Calculated properties

Crystal, Symmetry, System, Method, Remark, Result
"InGaZnO4 (amorphous, quench rate = 270 K/ps)", -, "Zn atom (bonded to 4 O; 3.74 Å from the defect) at an O vacancy (charge 0; the missing O was bonded to 2 In and 1 Ga; nearest metals In at 1.0 Å, In at 2.2 Å, Ga at 2.9 Å, Ga at 3.4 Å and Zn at 3.7 Å)", HSE06 on r²SCAN geometries, such values missed their lab check; a learned potential made the glass; the structure isn't a minimum in HSE06, ⁶⁷Zn NQCC (C_Q) 16.3 MHz
clean (0001) face of Al2O3 in the alpha phase, -, "surface Al atom (bonded to 3 O, and to C of the adsorbate; 0.3 Å above the adsorbate-free surface's top heavy atom) beside reacted CF2 (split into CF (on Al and O) and F (on Al)), coverage 0.73 per nm²", r²SCAN on r²SCAN+rVV10 geometries, other products may be lower, "ground-state partial charge on Al from Bader analysis 2.45 e; QTAIM charge of Al in the presence of the core hole, including the hole's charge 2.80 e"
V_O–N complex near the a-HfO2/a-InGa3Zn2O8 interface, -, 0.1 Å into the amorphous HfO2 from interface 2, HSE06 hybrid DFT, one site in one model, "total spin moment in charge state 0 1 Bohr magnetons; closest-neighbor bond length of the N atom, to Zn, charge state 0 1.995 angstrom; intrinsic atomic orbital charge, N atom, q = 0 -0.85 e; largest local magnetic moment by Hirshfeld analysis, on N, charge state 0 0.75 Bohr magnetons"
ZnO (P63mc) with Nb on 2.78% of the Zn sites (1.2×10²¹ cm⁻³), -, "periodic array of neutral dopants, at the undoped r2SCAN lattice, site symmetry m, no spin-orbit coupling", LAK on r²SCAN geometries, "not checked against measurements; another form is close in energy, and other methods may prefer it", doping-induced valence band edge shift (aligned at the host cores) -0.027 eV; remaining spectral weight at the top of the valence band 86 %; Nb-projected weight of the valence-band edge 0.1 %; exchange splitting of the valence band maximum (minority minus majority spin) 0.004 eV; ΔEC on doping (host-core aligned) 0.008 eV; conduction-band-edge spectral weight after doping 97 %
cubic TiN, Fm-3m, "free-standing wire, 0.63 nm across and running along [111],, 24 atoms per repeat, as Ti12N12", PBEsol on rescaled r²SCAN geometries, this method missed its lab check on elements' work functions, work function 3.14 eV
OSG (SiCOH) with one methyl group per Si atom (modeled as Si22C22O33H66), -, "reaction Si-CH3 + HF → Si-F + CH4 of one molecule with one Si-CH3 bond, at one 1.84 Å bond picked as typical, with the attacked Si bonded to 3 O and 1 C, and the leaving C to 3 H and 1 Si at angles of 109°, 111° and 113° to the bond", rev-vdW-DF2 on r²SCAN+rVV10 geometries, the same calculation in r2SCAN+rVV10 missed its lab check on reaction energies; the glass is a bond-switching model, "energy of reaction (referenced to the free gas and pristine glass, with the byproduct desorbed to the gas phase, negative when favorable) -1.43 eV"
a-GaZnO (Ga:Zn = 5:1), -, "Zn atom (bonded to 4 O; 2.94 Å from the defect) at interstitial H (charge -1; as H on metal; nearest metals Ga at 1.7 Å, Ga at 2.0 Å, Ga at 2.5 Å, Zn at 2.9 Å and Ga at 3.1 Å)", HSE06 on r²SCAN geometries, such values missed their lab check; a learned potential made the glass; usually not the lowest form at this charge, ⁶⁷Zn NQCC (C_Q) -24.7 MHz
Cl overlayer of adatoms on Si-terminated Mo5Si3(110), -, 1.01 nm² cell, optB88-vdW//rev-vdW-DF2, not checked against measurements; the surface itself rearranges; at best metastable in rev-vdW-DF2, "E_f per adsorbate at 10.9 nm⁻² (average, referenced to Cl2(g)) -1.63 eV"
gaseous TaCl(NMe2)⁻, -, "triplet, anion of: chloro(dimethylamido)tantalum", ωB97X-D3(BJ), a ground state's spin is unsure, zero-point energy correction 2.226 eV
the aqueous cleavage of the Si-Ge bond of SiH2(GeH3)-GeH3 (a cluster model of SiGe) by NH2O⁻, -, "3 further explicit waters, etchant at 1 mol/L, associative path", ωB97M-V/SMD//B3LYP-D4, this method missed its lab check; the change with temperature is unreliable; ωB97M-V's barriers for Ge and SiGe are far above those from measured etch rates, activation free energy at 80 °C (largest rise from the reactants or any earlier minimum) 62.7 kJ mol⁻¹; log10(k_Eyring/s⁻¹) per bond at 80 °C with 1 mol/L etchant 3.6
alpha-quartz SiO2, P3221, "S_{i} center, in the lowest form on its migration path", DFT (PBEsol), a rival form or path lies close; not checked against measurements, Ω_rel at q = 0 38.5 Å^3
wurtzite BeO, -, Mg_{i} center, DD-RSH-CAM, the carriers may be the host's own; a lower state may be missing; a further charge may be stable; this method missed its lab check, highest stable charge state 2 e
"dicobalt hexacarbonyl tert-butylacetylene adsorbed on Si(110), with one H on each top Si atom", -, "coverage 0.60 per nm², intact", HSE06-D3//r²SCAN+rVV10, not checked against measurements, binding energy to the surface (negative if bound) -0.81 eV
perovskite SrTiO3 with 1 La for Sr and 1 Al for Ti in 4 formula units, -, "lowest arrangement found, (001) film clamped to the lattice of SrRuO3, space group P1", DFT-LDA, not checked against measurements; for one orientation of the dopants, "strain energy E_strain relative to the zero-stress cell 20.6 meV per formula unit; average biaxial stress (+ tensile, − compressive) 3.9 GPa; imposed biaxial strain (positive values are tensile) 1.01 %"
δ-ZnCl2(100), -, "reaction Zn* + 2 Cl* + 2 NMe3(g) → Zn vacancy + ZnCl2(NMe3)2(g) at a top Zn atom (originally bonded to 4 Cl), 1.82 nm² cell", RPBE//r²SCAN+rVV10, not checked against measurements, "overall reaction energy, normalised to the number of atoms removed 0.24 eV"
dissociative ionization of gas-phase AlH2I by electron impact to give AlHI⁺ + H + 2e⁻, -, -, r²SCAN-D4//ωB97X-D3(BJ), not checked against measurements, thermochemical threshold at 0 K 10.58 eV
monoclinic HfO2, P21/c, "interstitial N, net spin 0 μB at charge +1 and 1 μB at charge 0, in a metastable form at charge 0", DD-r²SCAN, depends on the cell's size; such values missed their lab check, "E_rel (q = +1, from the q = 0 geometry) 1.07 eV; Huang–Rhys factor S for relaxation in charge state +1 from the geometry of charge state 0 26; effective phonon energy ħΩ in charge state +1, along the +1/0 configuration coordinate 35 meV; effective phonon energy ħΩ in charge state 0, along the +1/0 configuration coordinate 31 meV"
solid C9H27Ge3P (SMILES [CH3][Ge]([CH3])([CH3])[P]([Ge]([CH3])([CH3])[CH3])[Ge]([CH3])([CH3])[CH3]), -, "molecular crystal, space group P21/c, 4 formula units per primitive cell, hypothetical packing copied from the Si analogue", rev-vdW-DF2, this method missed its lab check on differences between like compounds; this functional's sublimation energies depend on the pseudopotentials, "energy of sublimation in the static-lattice approximation 92.1 kJ mol⁻¹; ΔH_subl at 298 K (est., static energy less 2RT) 87.1 kJ mol⁻¹; ΔE (crystal → unrelaxed gas-phase molecules) 94.4 kJ mol⁻¹; ΔE_intra (crystal conformation → relaxed gas-phase conformation) -2.3 kJ mol⁻¹"
clean Cu(111) compared with amorphous HfO2 with an OH density of 6.7 nm⁻², -, "initial uptake of methoxo(methyl)bis(methylcyclopentadienyl)hafnium after the inhibitor acetylacetone (enol) (100 Pa; a full layer wherever it stays), precursor at 10 Pa", transition-state theory on optB88-vdW//r²SCAN+rVV10 (no better than guessing on published processes), "r2SCAN+rVV10 missed its lab check on sticking probabilities; first steps on ideal surfaces, not a film's selectivity; one patch of a glass that a learned potential made; the limits are for a further step that takes 1 s or no time; this approach missed its lab check on selectivity; uptake on Cu(111) may be too low; uptake on HfO2 is rough", lower limit of log10 of the uptake-rate ratio Cu(111)/HfO2 at 150 °C 12.0; lower limit of log10 of the uptake-rate ratio Cu(111)/HfO2 at 250 °C 9.9; lower limit of log10 of the uptake-rate ratio Cu(111)/HfO2 at 350 °C 8.4; upper limit of log10 of the uptake rate on Cu(111) over that on HfO2 at 150 °C 26.1; upper limit of log10 of the uptake rate on Cu(111) over that on HfO2 at 250 °C 21.4; upper limit of log10 of the uptake rate on Cu(111) over that on HfO2 at 350 °C 18.2
CuAu-type GaInAs2, -, "Ru_{Ga} center, an ordered alloy, in its lowest form at each charge", DD-r²SCAN, not checked against measurements, "Ω_rel at q = 0 -4.0 Å^3; formation energy sensitivity to equibiaxial tensile strain in the (001) plane for the defect with charge 0, ∂E_form/∂ε -14 meV/%; lower limit over orientations of the formation energy vs. tensile strain slope, [100] uniaxial stress in the tetragonal setting, charge 0 -40 meV/%; maximum strain derivative of the defect formation energy over orientations, uniaxial tension along [100] of the tetragonal cell, charge state 0 26 meV/%"
yttrium interstitial in amorphous Si4O5N2, -, mean over cells' lowest sites, r²SCAN+rVV10 on r²SCAN geometries, not checked against measurements; a learned potential made the glass, E(+/3+) - E_VBM 0.85 eV
amorphous indium gallium zinc oxide with an atomic ratio of In:Ga:Zn = 2:1:2, -, "Zn atom (neighbours O at 1.92, 1.94, 2.01 and 2.04 Å; H at 1.75 Å; nearest metal Ga at 2.91 Å; 1.75 Å from the defect) at interstitial H (charge 0; as H on metal; nearest metals Zn at 1.7 Å, Zn at 1.8 Å, In at 2.9 Å, In at 3.3 Å and In at 3.5 Å)", LAK on r²SCAN geometries, a learned potential made the glass; the structure isn't a minimum in HSE06; the isotropic part lacks core polarization; this form is never the stable one in HSE06, isotropic HFCC of ⁶⁷Zn -56.0 MHz; ⁶⁷Zn hyperfine principal value (smallest in magnitude) -37.4 MHz; ⁶⁷Zn hyperfine tensor eigenvalue of second-largest magnitude -52.6 MHz; zinc-67 principal hyperfine parameter A of largest magnitude -77.9 MHz
Ca (single atom) / pristine free-standing graphene, -, at the transition state for passing through, r²SCAN+rVV10, -, atom-to-midplane distance of the sheet 0.06 angstrom; electrons lost by Ca according to Bader charge analysis 1.37 e; Hirshfeld moment on Ca 0.00 Bohr magnetons; net spin moment 0 Bohr magnetons; distance of closest approach between Ca and C atoms 2.14 angstrom; sheet deformation energy 14.64 eV
"OH-covered Cu2O(100) (5.6 bridging OH per nm²), a model for native Cu oxide", -, "reaction [C4H9S]* + HfCl4 → Cl* + [C4H9S]HfCl3 at a full inhibitor layer of butanethiol (bound by BuSH + OH* → C4H9S* + H2O; 5.6 per nm²), 1.43 nm² cell, gas at 10 Pa", transition-state theory on HSE06-D3(BJ)//r²SCAN+rVV10, "not checked against measurements; from a constrained structure, not a true saddle; with estimated vibrations", "kB T² d ln k/dT for the reaction from the adsorbed state at 250 °C 3.64 eV; log k (base 10, k in s⁻¹) for the surface reaction from the adsorbed state at 250 °C -22.6; log10 of the reactive sticking probability at 250 °C -36.4"